compound	space group	system	functional	electronic DOS in a window of about ±0.4 eV centered on the Fermi energy [states/eV per atom]
NbMoCr2C2	P4mm	neutral H interstitial, 24-atom cell	SCAN+rVV10	0.606
GaIn₅P₂Sb₄	P1	-	PBEsol	0.066